Relaxed structures from a DFT study of the N vacancy at the perfect screw dislocation in BN (F-43m)

They can include metastable forms and reference structures, such as a clean host or a free molecule. Learned potentials proposed many of the starting structures, and made any amorphous part.

The defect in the perfect supercell (B288N287, charge -2, net moment 1 μB), relaxed in r2SCAN:
575
Lattice="13.2641 -12.5055 0 13.2641 12.5055 0 0 0 10.2107" pbc="T T T"
N 13.253 -10.945 0
B 14.723 -10.427 0
N 14.734 -8.858 0.001
N 10.318 -8.839 0.003
B 11.789 -8.332 0
B 16.208 -8.337 0
N 7.37 -6.761 0.002
N 11.793 -6.764 0.001
N 16.214 -6.772 0
B 8.845 -6.244 0.001
B 13.266 -6.249 0.001
N 8.844 -4.681 0.001
N 13.268 -4.685 0.001
B 5.893 -4.164 0
B 10.319 -4.163 0.001
B 14.746 -4.167 0
N 5.892 -2.602 0
N 10.318 -2.601 0.001
N 14.744 -2.604 0.001
N 19.185 -2.592 0.001
B 7.366 -2.081 0
B 11.794 -2.082 0.001
B 16.226 -2.084 0.001
B 20.688 -2.004 0.029
N 2.937 -0.523 -0.001
N 7.366 -0.519 0
N 11.793 -0.521 0.001
N 16.217 -0.52 0.002
N 20.621 -0.463 0.033
B 4.409 -0.001 -0.001
B 8.841 0.002 0.001
B 13.27 -0.001 0.001
B 17.698 0.001 0.003
N 4.414 1.562 0
N 8.842 1.56 0.001
N 13.269 1.56 0.001
N 17.69 1.568 0.003
N 22.101 1.607 0.016
B 5.889 2.085 0
B 10.319 2.083 0.001
B 14.745 2.083 0.001
B 19.168 2.092 0.004
N 5.892 3.644 0
N 10.321 3.638 0.001
N 14.743 3.645 0.001
N 19.162 3.659 0.003
B 7.369 4.168 0
B 11.795 4.167 0
B 16.217 4.169 0.001
B 20.637 4.179 0.002
N 7.372 5.72 0.002
N 11.797 5.721 0.001
N 16.216 5.732 0
B 8.855 6.237 0.01
B 13.264 6.252 -0.001
B 17.687 6.256 0.001
N 8.863 7.757 0.023
N 13.265 7.808 0
N 17.686 7.819 0
B 10.307 8.342 0.01
N 23.543 -2.669 0.068
B 12.516 -10.426 1.275
N 12.526 -8.854 1.277
N 16.945 -8.859 1.277
B 9.581 -8.328 1.278
B 13.997 -8.338 1.276
N 9.581 -6.761 1.278
N 14.002 -6.771 1.277
N 18.424 -6.775 1.277
B 15.478 -6.251 1.276
B 6.633 -6.246 1.278
B 11.055 -6.247 1.277
N 6.632 -4.682 1.277
N 11.056 -4.683 1.277
N 15.48 -4.688 1.276
N 19.904 -4.691 1.277
B 8.106 -4.163 1.277
B 12.531 -4.166 1.277
B 16.963 -4.166 1.274
B 21.384 -4.168 1.271
N 3.68 -2.605 1.275
N 8.105 -2.6 1.277
N 12.531 -2.603 1.277
N 16.957 -2.604 1.277
N 21.371 -2.603 1.321
B 5.151 -2.082 1.276
B 9.58 -2.081 1.277
B 14.008 -2.084 1.277
B 18.444 -2.081 1.273
B 22.846 -2.107 1.266
N 0.724 -0.526 1.274
N 5.152 -0.52 1.276
N 9.58 -0.52 1.277
N 14.005 -0.522 1.277
N 18.425 -0.514 1.283
N 22.841 -0.519 1.278
B 2.193 -0.005 1.274
B 6.626 0.002 1.276
B 11.056 0 1.277
B 15.483 -0.001 1.278
B 19.904 0.023 1.285
B 24.3 -0.013 1.268
N 2.203 1.561 1.276
N 6.628 1.562 1.277
N 11.057 1.558 1.277
N 15.48 1.562 1.278
N 19.893 1.587 1.289
N 24.314 1.568 1.277
B 3.675 2.083 1.276
B 8.104 2.084 1.277
B 12.532 2.082 1.277
B 16.956 2.085 1.279
B 21.375 2.1 1.279
N 8.107 3.64 1.278
N 12.534 3.64 1.277
N 16.953 3.65 1.278
N 21.369 3.669 1.284
B 5.157 4.17 1.276
B 9.585 4.162 1.28
B 14.006 4.167 1.276
B 18.427 4.174 1.279
N 9.59 5.708 1.285
N 14.007 5.726 1.276
N 18.425 5.738 1.278
B 11.062 6.245 1.282
B 6.64 6.255 1.274
B 15.476 6.252 1.276
N 11.067 7.786 1.291
N 15.477 7.814 1.275
B 12.521 8.331 1.277
B 16.945 8.338 1.275
N 12.518 9.889 1.277
B 13.978 10.413 1.272
B 22.114 -0.005 2.547
B 11.784 10.409 2.55
N 13.26 -10.943 2.553
B 14.729 -10.424 2.552
N 10.317 -8.85 2.554
N 14.735 -8.857 2.553
B 11.789 -8.336 2.553
B 16.209 -8.337 2.553
N 7.37 -6.762 2.556
N 11.791 -6.768 2.554
N 16.212 -6.774 2.553
B 13.266 -6.251 2.553
B 17.69 -6.251 2.552
B 8.844 -6.246 2.554
N 8.844 -4.681 2.554
N 13.267 -4.687 2.553
N 17.69 -4.691 2.553
B 5.893 -4.164 2.553
B 10.318 -4.164 2.554
B 14.745 -4.168 2.553
B 19.171 -4.167 2.551
N 5.893 -2.601 2.552
N 10.318 -2.602 2.553
N 14.743 -2.605 2.554
N 19.162 -2.606 2.559
N 23.586 -2.614 2.57
B 2.938 -2.086 2.551
B 7.366 -2.08 2.553
B 11.794 -2.083 2.553
B 16.222 -2.085 2.553
B 20.645 -2.087 2.565
N 2.941 -0.522 2.551
N 7.366 -0.519 2.553
N 11.793 -0.522 2.553
N 16.215 -0.521 2.556
N 20.634 -0.514 2.563
N 25.051 -0.525 2.553
B 4.412 0 2.552
B 8.841 0.001 2.553
B 13.27 -0.002 2.553
B 17.695 0 2.556
B 26.515 -0.008 2.551
N 4.416 1.563 2.553
N 8.843 1.56 2.553
N 13.269 1.559 2.553
N 17.688 1.567 2.557
N 22.108 1.572 2.556
B 5.89 2.085 2.553
B 10.32 2.081 2.554
B 14.745 2.082 2.554
B 19.165 2.093 2.558
B 23.579 2.082 2.552
N 5.893 3.646 2.553
N 10.322 3.636 2.555
N 14.744 3.643 2.553
N 19.16 3.659 2.558
B 7.371 4.169 2.552
B 11.798 4.162 2.554
B 16.217 4.169 2.554
B 20.636 4.178 2.556
N 7.372 5.727 2.553
N 11.802 5.715 2.555
N 16.217 5.731 2.553
B 8.852 6.25 2.553
B 13.27 6.248 2.553
B 17.687 6.256 2.553
N 8.851 7.806 2.556
N 13.274 7.806 2.553
N 17.687 7.819 2.552
B 10.328 8.331 2.553
B 14.736 8.334 2.551
N 14.737 9.896 2.55
B 12.521 -10.425 3.83
N 12.526 -8.855 3.83
N 16.946 -8.858 3.829
B 9.581 -8.334 3.83
B 13.998 -8.338 3.83
N 9.581 -6.765 3.83
N 14.002 -6.772 3.83
N 18.424 -6.776 3.829
B 15.477 -6.252 3.83
B 6.633 -6.245 3.83
B 11.055 -6.249 3.83
N 6.632 -4.682 3.83
N 11.056 -4.684 3.83
N 15.478 -4.689 3.83
N 19.901 -4.693 3.83
B 8.106 -4.163 3.83
B 12.531 -4.167 3.83
B 16.957 -4.169 3.83
B 21.383 -4.171 3.83
N 3.683 -2.605 3.828
N 8.105 -2.6 3.83
N 12.531 -2.604 3.83
N 16.952 -2.606 3.832
N 21.374 -2.609 3.837
B 5.152 -2.082 3.829
B 9.58 -2.081 3.83
B 14.008 -2.085 3.831
B 18.432 -2.086 3.832
B 22.857 -2.094 3.831
N 0.734 -0.524 3.828
N 5.153 -0.52 3.829
N 9.58 -0.521 3.83
N 14.005 -0.523 3.831
N 18.426 -0.52 3.834
N 22.846 -0.521 3.832
B 2.2 -0.003 3.829
B 6.627 0.002 3.829
B 11.056 -0.001 3.83
B 15.482 -0.002 3.831
B 19.908 0 3.835
B 24.315 -0.009 3.83
N 2.206 1.562 3.829
N 6.629 1.563 3.829
N 11.057 1.556 3.829
N 15.479 1.562 3.831
N 19.898 1.571 3.834
N 24.317 1.565 3.83
B 3.677 2.084 3.829
B 8.105 2.084 3.829
B 12.534 2.08 3.829
B 16.955 2.084 3.832
B 21.376 2.084 3.832
N 8.107 3.643 3.829
N 12.536 3.636 3.829
N 16.952 3.649 3.831
N 21.371 3.657 3.831
B 5.157 4.169 3.829
B 9.585 4.164 3.829
B 14.008 4.165 3.829
B 18.426 4.174 3.832
N 9.587 5.72 3.828
N 14.011 5.724 3.828
N 18.424 5.739 3.83
B 11.064 6.246 3.828
B 6.639 6.253 3.829
B 15.479 6.252 3.829
N 11.066 7.8 3.826
N 15.481 7.813 3.828
B 12.533 8.33 3.827
B 16.947 8.338 3.829
N 12.535 9.892 3.826
B 13.996 10.415 3.827
N 13.26 -10.942 5.106
B 14.729 -10.424 5.106
N 10.317 -8.85 5.106
N 14.735 -8.857 5.106
B 11.789 -8.336 5.107
B 16.209 -8.337 5.106
N 7.37 -6.762 5.105
N 11.791 -6.768 5.106
N 16.212 -6.774 5.106
B 13.266 -6.251 5.107
B 17.69 -6.252 5.107
B 8.844 -6.246 5.106
N 8.844 -4.682 5.106
N 13.267 -4.687 5.107
N 17.69 -4.691 5.107
B 5.893 -4.163 5.106
B 10.318 -4.164 5.106
B 14.745 -4.168 5.107
B 19.172 -4.169 5.11
N 5.893 -2.601 5.106
N 10.318 -2.602 5.106
N 14.743 -2.605 5.108
N 19.164 -2.607 5.109
N 23.589 -2.615 5.083
B 2.94 -2.086 5.105
B 7.366 -2.08 5.106
B 11.794 -2.083 5.107
B 16.223 -2.085 5.109
B 20.649 -2.09 5.108
N 2.942 -0.522 5.106
N 7.366 -0.519 5.106
N 11.793 -0.522 5.106
N 16.216 -0.522 5.108
N 20.637 -0.518 5.11
N 25.053 -0.525 5.105
B 4.412 0 5.106
B 8.841 0.001 5.106
B 13.27 -0.002 5.107
B 17.695 -0.001 5.109
B 22.117 -0.008 5.119
B 26.516 -0.008 5.107
N 4.416 1.563 5.106
N 8.843 1.56 5.105
N 13.269 1.559 5.107
N 17.689 1.566 5.108
N 22.108 1.57 5.107
B 5.89 2.085 5.106
B 10.32 2.081 5.104
B 14.745 2.082 5.107
B 19.166 2.089 5.108
B 23.58 2.082 5.109
N 5.894 3.645 5.105
N 10.323 3.635 5.102
N 14.744 3.644 5.106
N 19.161 3.657 5.106
B 7.371 4.168 5.105
B 11.798 4.162 5.103
B 16.217 4.169 5.107
B 20.636 4.177 5.106
N 7.373 5.726 5.104
N 11.803 5.713 5.099
N 16.217 5.731 5.106
B 8.853 6.248 5.104
B 13.271 6.248 5.103
B 17.687 6.256 5.106
N 8.853 7.805 5.1
N 13.276 7.805 5.1
N 17.687 7.819 5.106
B 10.331 8.331 5.102
B 14.738 8.334 5.103
N 14.741 9.896 5.103
B 11.788 10.409 5.105
B 12.517 -10.426 6.385
N 12.526 -8.854 6.383
N 16.945 -8.859 6.382
B 9.581 -8.329 6.383
B 13.997 -8.338 6.383
N 9.581 -6.762 6.382
N 14.002 -6.771 6.383
N 18.424 -6.776 6.382
B 15.478 -6.252 6.383
B 6.633 -6.246 6.382
B 11.055 -6.248 6.383
N 6.632 -4.682 6.382
N 11.056 -4.683 6.382
N 15.48 -4.688 6.384
N 19.905 -4.695 6.382
B 8.106 -4.163 6.382
B 12.531 -4.166 6.383
B 16.962 -4.168 6.387
B 21.39 -4.177 6.388
N 3.681 -2.605 6.383
N 8.105 -2.6 6.382
N 12.531 -2.603 6.383
N 16.959 -2.605 6.387
N 21.378 -2.612 6.367
B 5.151 -2.082 6.383
B 9.58 -2.081 6.382
B 14.009 -2.084 6.384
B 18.444 -2.083 6.39
B 22.865 -2.11 6.405
N 0.727 -0.525 6.383
N 5.152 -0.52 6.383
N 9.58 -0.52 6.382
N 14.005 -0.522 6.384
N 18.427 -0.518 6.385
N 22.845 -0.521 6.386
B 2.194 -0.004 6.383
B 6.626 0.002 6.382
B 11.056 0 6.383
B 15.484 -0.001 6.385
B 19.907 0.011 6.387
B 24.303 -0.014 6.392
N 2.204 1.562 6.382
N 6.628 1.562 6.382
N 11.057 1.558 6.382
N 15.48 1.562 6.384
N 19.896 1.578 6.381
N 24.314 1.568 6.383
B 3.675 2.083 6.383
B 8.104 2.084 6.382
B 12.532 2.082 6.383
B 16.957 2.084 6.385
B 21.376 2.096 6.386
N 8.107 3.64 6.38
N 12.534 3.64 6.381
N 16.953 3.649 6.383
N 21.369 3.667 6.379
B 5.157 4.169 6.383
B 9.587 4.161 6.377
B 14.006 4.167 6.382
B 18.427 4.173 6.383
N 9.592 5.705 6.37
N 14.008 5.726 6.381
N 18.425 5.738 6.383
B 11.065 6.244 6.372
B 6.64 6.253 6.384
B 15.476 6.253 6.382
N 11.074 7.782 6.36
N 15.477 7.814 6.382
B 12.525 8.331 6.375
B 16.945 8.338 6.383
N 12.535 9.889 6.37
B 13.984 10.413 6.38
N 23.59 -2.67 7.568
B 20.671 -2.042 7.628
N 22.1 1.603 7.647
B 8.86 6.235 7.643
N 8.87 7.752 7.625
B 10.32 8.352 7.639
N 13.254 -10.944 7.659
B 14.723 -10.427 7.659
N 14.734 -8.857 7.659
N 10.318 -8.84 7.658
B 11.789 -8.332 7.66
B 16.208 -8.337 7.659
N 7.37 -6.761 7.658
N 11.792 -6.765 7.659
N 16.213 -6.773 7.659
B 8.844 -6.245 7.659
B 13.266 -6.249 7.659
B 17.693 -6.249 7.66
N 8.844 -4.681 7.659
N 13.268 -4.685 7.659
N 17.697 -4.687 7.661
B 5.893 -4.164 7.659
B 10.318 -4.163 7.659
B 14.746 -4.167 7.66
B 19.194 -4.163 7.669
N 5.892 -2.602 7.659
N 10.318 -2.601 7.659
N 14.744 -2.604 7.66
N 19.19 -2.6 7.669
B 2.932 -2.087 7.659
B 7.365 -2.081 7.659
B 11.794 -2.082 7.659
B 16.226 -2.084 7.663
N 2.937 -0.523 7.659
N 7.366 -0.519 7.659
N 11.793 -0.521 7.659
N 16.218 -0.521 7.661
N 20.63 -0.492 7.653
N 25.029 -0.53 7.659
B 4.41 -0.001 7.659
B 8.841 0.002 7.659
B 13.27 -0.001 7.66
B 17.698 0 7.664
B 22.123 0.002 7.694
B 26.493 -0.015 7.661
N 4.414 1.562 7.659
N 8.842 1.56 7.658
N 13.269 1.56 7.659
N 17.69 1.567 7.661
B 5.889 2.084 7.659
B 10.319 2.083 7.658
B 14.745 2.083 7.66
B 19.168 2.09 7.661
B 23.575 2.091 7.663
N 5.892 3.644 7.658
N 10.321 3.637 7.657
N 14.743 3.645 7.659
N 19.162 3.658 7.659
B 7.37 4.168 7.658
B 11.795 4.167 7.658
B 16.217 4.169 7.659
B 20.637 4.179 7.659
N 7.373 5.719 7.655
N 11.797 5.721 7.656
N 16.215 5.732 7.659
B 13.264 6.253 7.657
B 17.687 6.256 7.659
N 13.266 7.808 7.656
N 17.686 7.819 7.659
B 14.728 8.335 7.658
N 14.728 9.895 7.659
B 11.713 10.393 7.663
B 12.51 -10.422 8.935
N 16.945 -8.859 8.935
N 12.528 -8.848 8.935
B 9.581 -8.327 8.936
B 13.997 -8.336 8.935
N 9.581 -6.76 8.935
N 14.003 -6.769 8.935
N 18.426 -6.775 8.934
B 6.633 -6.245 8.935
B 11.055 -6.246 8.935
B 15.479 -6.25 8.935
N 6.632 -4.682 8.935
N 11.056 -4.682 8.935
N 15.481 -4.687 8.935
N 19.924 -4.691 8.931
B 8.106 -4.162 8.935
B 12.532 -4.165 8.935
B 16.965 -4.165 8.936
B 21.471 -4.206 8.908
N 3.679 -2.605 8.934
N 8.105 -2.6 8.935
N 12.531 -2.603 8.935
N 16.962 -2.603 8.937
B 5.15 -2.083 8.935
B 9.58 -2.081 8.935
B 14.009 -2.084 8.936
B 18.457 -2.08 8.943
N 0.718 -0.528 8.934
N 5.152 -0.521 8.935
N 9.58 -0.52 8.935
N 14.005 -0.522 8.936
N 18.429 -0.514 8.939
N 22.802 -0.405 8.938
B 2.189 -0.006 8.934
B 6.626 0.002 8.935
B 11.056 0.001 8.935
B 15.484 -0.001 8.937
B 19.911 0.01 8.945
B 24.243 -0.027 8.934
N 2.201 1.56 8.935
N 6.628 1.562 8.935
N 11.056 1.559 8.935
N 15.48 1.563 8.936
N 19.898 1.581 8.937
N 24.317 1.588 8.935
B 3.674 2.083 8.935
B 8.104 2.085 8.935
B 12.532 2.083 8.935
B 16.957 2.085 8.937
B 21.378 2.098 8.937
N 8.106 3.641 8.934
N 12.533 3.641 8.935
N 16.953 3.65 8.936
N 21.37 3.669 8.936
B 5.157 4.17 8.935
B 9.585 4.166 8.934
B 14.005 4.168 8.935
B 18.427 4.173 8.936
N 9.588 5.712 8.933
N 14.006 5.727 8.934
N 18.425 5.738 8.935
B 6.647 6.261 8.934
B 11.055 6.258 8.933
B 15.475 6.253 8.934
N 11.055 7.804 8.933
N 15.475 7.814 8.934
B 12.506 8.336 8.933
B 16.943 8.338 8.934
N 12.498 9.887 8.933
B 13.964 10.412 8.934
B 21.679 -2.571 9.014
B 17.694 -6.247 10.209
N 17.699 -4.685 10.209
B 19.198 -4.153 10.201
B 2.932 -2.087 10.209
N 25.024 -0.532 10.208
B 22.118 0.011 10.183
B 26.492 -0.015 10.206
B 23.575 2.092 10.208
B 14.728 8.335 10.209
N 14.727 9.895 10.208
B 11.7 10.398 10.189
